{"formula": "MgZr2N3", "sg": "Pnma", "case": "(203) surface", "xc": "r2SCAN", "surface energy σ [J/m²]": 1.42}
{"formula": "ZrAs2", "sg": "Pnma", "case": "(001) surface", "xc": "r2SCAN", "remark": "perhaps lowered by a distortion", "surface energy σ [J/m²]": 1.06}
{"formula": "ordered CeSe₀.₅S₀.₅", "sg": "P4/mmm, no. 123", "case": "(001) surface plane", "xc": "r2SCAN", "surface energy σ [J/m²]": 0.60}
{"formula": "Rh₂ZnB", "sg": "Cmcm, no. 63", "case": "(130) surface plane", "xc": "r2SCAN", "surface energy σ [J/m²]": 1.73}
{"formula": "Sn₄SbTe₃", "sg": "I4/mmm, no. 139", "case": "(100) surface plane", "xc": "r²SCAN+rVV10", "surface energy σ [J/m²]": 0.40}
{"formula": "Ta₆Mo", "sg": "C2/m, no. 12", "case": "(112) surface plane", "xc": "r²SCAN+rVV10", "surface energy σ [J/m²]": 2.95}
{"formula": "SrFe2(P2O7)2", "sg": "P-1", "case": "(110) surface", "xc": "r²SCAN+U+rVV10", "surface energy σ [J/m²]": 1.23}
{"formula": "Cu₂Al₃", "sg": "P3̄m1, no. 164", "case": "(011̄2) surface plane", "xc": "r2SCAN", "surface energy σ [J/m²]": 1.09}
{"formula": "Ti₃Pd", "sg": "Pm3̄n, no. 223", "case": "(210) surface plane", "xc": "r2SCAN", "surface energy σ [J/m²]": 2.08}
{"formula": "AuCu3-type YIn₃", "case": "(211) surface plane", "xc": "r2SCAN", "surface energy σ [J/m²]": 0.83}
{"formula": "orthorhombic KSCN", "case": "(010) surface plane", "xc": "r²SCAN+rVV10", "surface energy σ [J/m²]": 0.30}
{"formula": "Hf3Co8Cu", "sg": "R3m", "case": "(11-20) surface", "xc": "r2SCAN", "surface energy σ [J/m²]": 2.47}